Calculated properties

Formula & Symmetry & System & Functional & Remark & Result \\
\hline
LaAuO3 & #11 & neutral vacancy on the O sublattice (VO) (4-fold site), 30-atom simulation cell & r²SCAN+D4 & - & calculated largest spacing between adjacent energy levels near the Fermi level 1.954 eV; calculated energy gap between occupied and unoccupied states 1.954 eV \\
InGa6P2As5 & #44 & neutral vacancy on the As sublattice (VAs) (site 1 of 5), relative to the pure elements, supercell of 28 atoms & DFT-r2SCAN & - & defect formation enthalpy ΔHf 2.83 eV \\
L12 Pt3Ag & Pm-3m & Ta substituting for Pt, 1 in 24 & MS-B86bl & - & N(E) within ~0.4 eV of EF 0.759 states/eV per atom \\
zinc-blende BP & F-43m & - & QSGW & - & median photon energy of the optical transitions 6.963 eV \\
Ta3TiVC5 & #160 & Ta-site Hf (Hf_Ta) (site 3 of 3), 1-in-12 replacement & DFT-PBEsol & doubtful: the cell's symmetry or starting geometry may have kept it from a lower structure & N(E) within ~0.4 eV of EF 0.345 states/eV per atom \\
Zr2PdNi3In2 & #115 & neutral Zr-on-In antisite (ZrIn), 32-atom simulation cell & GAM & - & N(E) within ~0.4 eV of EF 0.710 states/eV per atom \\
Sc5Ga2N7 & #12 & (1 0 0) slab, 9.8 Å thin film & DFT-PBEsol & doubtful: the cell, or its vacuum, may be too small for this result & surface energy 1.61 J/m^2 \\
BaSr2Mn2Si4O14 & #5 & neutral vacancy on the Si sublattice (VSi) (site 1 of 2), 46-atom simulation cell & DFT-PBEsol & - & calculated largest spacing between adjacent energy levels near the Fermi level 0.365 eV; calculated energy gap between occupied and unoccupied states 0.365 eV \\
FePt2Ni6 & C2/m & (100) surface, 7.7 Å film & optPBE-vdW & doubtful: it includes the strain energy of another functional's geometry & surface energy 2.23 J/m^2 \\
Co3GaAl3 & R-3m & Pb substituting for Ga, 1 in 4 & DFT-HSE06 & doubtful: it includes the strain energy of another functional's geometry & substitution energy E_sub 2.05 eV \\
RbNaCuP & #11 & neutral vacancy on the P sublattice (VP), 32-atom simulation cell & TASK & - & total spin magnetic moment of the cell 1 Bohr magnetons \\
SrCaSiO4 & #11 & Si-site Sb (SbSi), 1-in-4 replacement & DFT-r2SCAN & - & total spin magnetic moment of the cell 1 Bohr magnetons; maximum spin magnetic moment on a single atom 0.233 Bohr magnetons \\
In2Sn5 & Immm & - & WC & - & N(E) within ~0.2 eV of EF 0.472 states/eV per atom \\
Ti3Mo2Si3C8 & #156 & - & mBEEF & doubtful: it includes the strain energy of another functional's geometry & formation energy per atom 0.04 eV/atom \\
Ba2IrAgN & #123 & N-site P (PN), 1-in-6 replacement & DFT-r2SCAN & - & N(E) within ~0.4 eV of EF 0.379 states/eV per atom \\
Y2C3N6 & #167 & Y-site Bi (BiY), 1-in-8 replacement & DFT-HSE06 & - & calculated largest spacing between adjacent energy levels near the Fermi level 4.445 eV; calculated energy gap between occupied and unoccupied states 4.445 eV \\
Ir & - & substitutional Ta atom (TaIr), 1-in-27 replacement & OFR2 & - & N(E) within ~0.4 eV of EF 0.880 states/eV per atom \\
Ge4MgSb15Te28 & #156 & - & rVV10 & - & calculated largest spacing between adjacent energy levels near the Fermi level 0.238 eV; calculated energy gap between occupied and unoccupied states 0.000 eV \\
ThOI2 & R3m & neutral O vacancy, 28-atom cell & rVV10 & - & calculated largest spacing between adjacent energy levels near the Fermi level 1.236 eV; calculated energy gap between occupied and unoccupied states 0.417 eV \\
Ru2CoNiAl4 & #65 & - & DFT-HSE06 & doubtful: it includes the strain energy of another functional's geometry & excess enthalpy over a mechanical mixture of P4/mmm RuCoAl2 and P4/mmm RuNiAl2 -5.593 meV/atom \\
Mg14YSn & #187 & neutral Sn-on-Mg antisite (SnMg) (next to 12 Mg), relative to the pure elements, supercell of 32 atoms & DFT-PBEsol & - & defect formation enthalpy ΔHf -0.39 eV \\
PdPtF8 & #44 & - & SCAN+rVV10 & - & mean atomic volume 12.3 A^3/atom \\
Ba2RhAuN & #123 & - & DFT-HSE06 & - & elastic constant C33 258.2 GPa; elastic constant C44 18.51 GPa; Hill-averaged Poisson ratio 0.296; vL (polycrystal) 3.626 km/s; polycrystalline transverse sound velocity 1.951 km/s; elastic Debye temperature θD 222.0 K \\
Ag2ZnSiO4 & #7 & Si-site Cr (CrSi), 1-in-4 replacement & PBEsol+DMFT & - & maximum dynamically screened moment of a d shell in the paramagnetic state 1.852 Bohr magnetons; largest instantaneous d-shell moment m_inst 2.231 Bohr magnetons \\
La6SnBi & #123 & neutral vacancy on the La sublattice (VLa) (next to 4 Bi and 8 La), 32-atom simulation cell & DFT (LDA) & - & N(E) within ~0.4 eV of EF 1.179 states/eV per atom \\
SrCoGe2 & #166 & (11-20) slab, 8.0 Å thin film & DFT-HSE06 & - & N(E) within ~0.2 eV of EF 0.274 states/eV per atom; spin polarization near the Fermi level 8.79 % \\
ThAsS & #129 & - & DFT-HSE06 & doubtful: it includes the strain energy of another functional's geometry & formation energy per atom -1.72 eV/atom \\
Sr2Pt3PdSi4 & #115 & neutral Sr-on-Pt antisite (SrPt) (4-fold site), 30-atom simulation cell & SOGGA & - & N(E) within ~0.4 eV of EF 0.447 states/eV per atom \\
LiSr2RuO6 & I4/m & (100) surface, 10.9 Å film & r²SCAN+rVV10 & - & vacuum work function 5.93 eV \\
IrAsTe & #29 & - & DFT-HSE06 & - & mean atomic volume 19.6 A^3/atom \\
NbMo5PtAg & #25 & neutral Mo-on-Ag antisite (MoAg), relative to the pure elements, supercell of 32 atoms & DFT-r2SCAN & - & defect formation enthalpy ΔHf -1.53 eV \\
Ti3Ru2Sn3 & #189 & (10-10) slab, 12.6 Å thin film & DFT-HSE06 & doubtful: it includes the strain energy of another functional's geometry & surface energy 1.79 J/m^2 \\